- monoclinic Cr1 Ga1 O3 (space group C2/c, #15): r²SCAN+U formation energy -2.3 eV atom⁻¹
- orthorhombic O14 P5 Sc1 (space group Pnma, #62): r2SCAN formation energy -2.5 eV atom⁻¹
- tetragonal Al3 Os1 (space group P4<sub>2</sub>/mnm, #136): r2SCAN formation energy -0.5 eV atom⁻¹
- monoclinic Cu2 Hg1 S2 Se2 Sn1 (space group C2, #5): optB86b-vdW formation energy -0.3 eV atom⁻¹
- cubic Er1 Ho6 S8 (space group Fm-3m, #225): r2SCAN formation energy -2.3 eV atom⁻¹
- orthorhombic Ho3 Pt1 (space group Pnma, #62): r2SCAN formation energy -0.8 eV atom⁻¹
- gamma-Ge<sub>3</sub>N<sub>4</sub>: r²SCAN+rVV10 formation energy -0.1 eV atom⁻¹ [experimental value: Ge3N4 (phase not stated): formation enthalpy = -65.3 kJ/mol (298 K)]
- rhombohedral As4 Cd1 Ga4 Se1 (space group R3m, #160): r2SCAN formation energy -0.5 eV atom⁻¹
- tetragonal Ge1 Hf1 O4 (space group I4<sub>1</sub>/a, #88): r2SCAN formation energy -2.8 eV atom⁻¹
- tetragonal Ce7 O16 Zr1 (space group P4/mmm, #123): r2SCAN formation energy -3.7 eV atom⁻¹
- rhombohedral N8 Ti3 Y5 (space group R-3m, #166): r2SCAN formation energy -1.8 eV atom⁻¹
- NdHBr2 (space group P63/mmc): r²SCAN+rVV10 formation energy -1.8 eV atom⁻¹
- tetragonal Al1 Na1 Te2 (space group I4/mcm, #140): HSE06 formation energy -0.8 eV atom⁻¹
- monoclinic Ba2 N3 Nb1 (space group C2/c, #15): r2SCAN formation energy -1.3 eV atom⁻¹
- triclinic O4 W1 Zr1 (space group P-1, #2), no spin: r²SCAN+U formation energy -2.8 eV atom⁻¹
- orthorhombic P2 Sc3 (space group Pnma, #62): r2SCAN formation energy -1.4 eV atom⁻¹